When H2O adsorbed on a full inhibitor layer of acetic acid (bound by AcOH + OH* → C2H3O2* + H2O; 0.7 per nm²) on methylated a-SiO2 (SiOCH model) with 2.8 Si-CH3 and 1.4 OH per nm² (A = 1.45 nm² per cell) is calculated with transition-state theory on ωB97M-V//r²SCAN+rVV10 (remark: r2SCAN+rVV10 missed its lab check on layers' densities and losses; one patch of a glass that a learned potential made; the slab may have a lower form), the Arrhenius parameter Ea of molecular desorption at 250 °C is 0.37 eV, the log10 of the rate constant for non-dissociative desorption in s⁻¹ at 150 °C is 10.7, the log10 of the rate constant for non-dissociative desorption in s⁻¹ at 250 °C is 11.6, the log10 of the rate constant for non-dissociative desorption in s⁻¹ at 350 °C is 12.1 and the log10 of the rate constant for non-dissociative desorption in s⁻¹ at 450 °C is 12.5. We ran transition-state theory on optB88-vdW//r²SCAN+rVV10 on tetrakis(ethylmethylamido)hafnium adsorbed on a full inhibitor layer of bis(dimethylamino)dimethylsilane (bound by SiMe2(NMe2)2 + H* → SiC4H12N* + C2H7N; 1.7 per nm²), less one molecule per cell, on amorphous HfO2 surface with an OH density of 6.7 nm⁻² (A = 1.19 nm² per cell) (remark: not checked against measurements; crowded by its periodic images; one patch of a glass that a learned potential made; with estimated vibrations) and found that its Arrhenius parameter Ea of molecular desorption at 250 °C is 1.74 eV, its log10 of the rate constant for non-dissociative desorption in s⁻¹ at 150 °C is -0.3, its log10 of the rate constant for non-dissociative desorption in s⁻¹ at 250 °C is 3.7 and its log10 of the rate constant for non-dissociative desorption in s⁻¹ at 350 °C is 6.4. We ran transition-state theory on r²SCAN+rVV10 on MoO2Cl2 adsorbed on a full inhibitor layer of butanethiol (bound by BuSH → C4H9* + S* + ½ H2; 2.7 per nm²), less one molecule per cell, on W(110) (clean surface) (A = 1.48 nm² per cell) (remark: not checked against measurements; with estimated vibrations) and found that its Arrhenius parameter Ea of molecular desorption at 400 °C is 3.90 eV, its log10 of the pre-exponential factor for molecular desorption in s⁻¹ at 400 °C is 18.0, its log10 of the rate constant for non-dissociative desorption in s⁻¹ at 250 °C is -19.6, its log10 of the rate constant for non-dissociative desorption in s⁻¹ at 400 °C is -11.2 and its log10 of the rate constant for non-dissociative desorption in s⁻¹ at 550 °C is -5.9. When bis(acetylacetonato)dioxomolybdenum adsorbed on a full inhibitor layer of acetylacetone (enol) (bound by Hacac → C5H7O2* + ½ H2; 3.3 per nm²) on bare Mo(110) (1.54 nm² cell) is calculated with transition-state theory on r²SCAN+rVV10 (remark: not checked against measurements; with estimated vibrations), the Arrhenius parameter Ea of molecular desorption at 250 °C is 0.78 eV, the log10 of the pre-exponential factor for molecular desorption in s⁻¹ at 250 °C is 18.6, the log10 of the rate constant for non-dissociative desorption in s⁻¹ at 150 °C is 9.3, the log10 of the rate constant for non-dissociative desorption in s⁻¹ at 250 °C is 11.1 and the log10 of the rate constant for non-dissociative desorption in s⁻¹ at 350 °C is 12.3. We ran transition-state theory on rev-vdW-DF2//r²SCAN+rVV10 on HfCl4 adsorbed on a full inhibitor layer of 3-hexyne (bound by hexyne → C6H9* + ½ H2; 2.7 per nm²), less one molecule per cell, on Cu(111) (clean surface) (A = 1.48 nm² per cell) (remark: not checked against measurements; with estimated vibrations) and found that its Arrhenius parameter Ea of molecular desorption at 250 °C is 0.95 eV, its log10 of the rate constant for non-dissociative desorption in s⁻¹ at 150 °C is 5.5, its log10 of the rate constant for non-dissociative desorption in s⁻¹ at 250 °C is 7.7 and its log10 of the rate constant for non-dissociative desorption in s⁻¹ at 350 °C is 9.2. When octylphosphonic acid adsorbed on amorphous Al2O3 with 7.2 OH per nm² (2.22 nm² cell) is calculated with transition-state theory on optB88-vdW//r²SCAN+rVV10 (remark: not checked against measurements; includes a surface proton's move; one patch of a glass that a learned potential made; the slab has a lower form), the Arrhenius parameter Ea of molecular desorption at 250 °C is 2.94 eV, the log10 of the rate constant for non-dissociative desorption in s⁻¹ at 150 °C is -12.3, the log10 of the rate constant for non-dissociative desorption in s⁻¹ at 250 °C is -5.6, the log10 of the rate constant for non-dissociative desorption in s⁻¹ at 350 °C is -1.1 and the log10 of the rate constant for non-dissociative desorption in s⁻¹ at 450 °C is 2.2. We ran transition-state theory on rev-vdW-DF2//r²SCAN+rVV10 on butyltrihydroxysilane adsorbed on bare Ru(0001) (1.01 nm² cell) (remark: this method missed its lab check on desorption) and found that its Arrhenius parameter Ea of molecular desorption at 250 °C is 1.27 eV, its log10 of the rate constant for non-dissociative desorption in s⁻¹ at 150 °C is 4.0, its log10 of the rate constant for non-dissociative desorption in s⁻¹ at 250 °C is 6.9, its log10 of the rate constant for non-dissociative desorption in s⁻¹ at 350 °C is 8.8 and its log10 of the rate constant for non-dissociative desorption in s⁻¹ at 450 °C is 10.2. When MoOCl4 adsorbed on hydroxylated monoclinic ZrO2(-111), with 4.5 bridging OH per nm² (1.33 nm² cell) is calculated with transition-state theory on HSE06-D3(BJ)//r²SCAN+rVV10 (remark: not checked against measurements; includes a rearrangement of the surface), the Arrhenius parameter Ea of molecular desorption at 250 °C is 2.68 eV, the log10 of the rate constant for non-dissociative desorption in s⁻¹ at 150 °C is -13.6, the log10 of the rate constant for non-dissociative desorption in s⁻¹ at 250 °C is -7.5, the log10 of the rate constant for non-dissociative desorption in s⁻¹ at 350 °C is -3.3 and the log10 of the rate constant for non-dissociative desorption in s⁻¹ at 450 °C is -0.4.